Simulation summary

PBE gives orthorhombic hafnium zirconium titanium oxide Hf₆ZrTiO₁₆ (Amm2) (remark: doubtful) an electron effective mass of 3.76 m_e.

PBE gives Mg3ZnCd2Te6 (P31m) an electron effective mass of 0.11 m_e.

r2SCAN predicts that Al6PSb2As3 (Pm) (remark: doubtful) has an electron effective mass of 0.23 m_e.

PBEsol gives triclinic In₄Te₃S₃ (P1) an electron effective mass of 0.13 m_e.